First-principles data

4H-carborundum (P63mc), interstitial N paired with N substituting for C (N_i–N_C), quasi-cubic (k) C site, total magnetic moment 1 μB for q = +1 and 0 μB for q = 0, metastable configuration for q = 0 | DD-r²SCAN (remark: it has rearranged away from the named sites; the carrier changes its orbital on the way; from an extrapolated curve; such barriers missed their lab check, and real ones can be far lower) | hole capture barrier E_b (classical, CCD, initial charge state q = 0): 0.02 eV
hexagonal gallium mononitride, N monovacancy paired with Ge substituting for Ga (VN–GeGa), overall spin moment 0 μB when the defect charge is +2, 1 μB when it is +1, metastable arrangement when it is +1 | HSE (remark: the pair isn't bound at some charges; from an extrapolated curve; such barriers missed their lab check, and real ones can be far lower) | height of the crossing point above the initial-state minimum in the configuration coordinate diagram, electron capture at q = +2: 0.01 eV
bixbyite In2O3 (Ia-3), Mg on In's site, on the In site with 6 O neighbours at a mean 2.19 Å, net spin 1 μB at charge 0 and 0 μB at charge -1, in a metastable form at charge -1 | r²SCAN (remark: the same atoms are lower as another defect; such barriers missed their lab check, and real ones can be far lower) | height of the crossing point above the initial-state minimum in the configuration coordinate diagram, electron capture at q = 0: 0.04 eV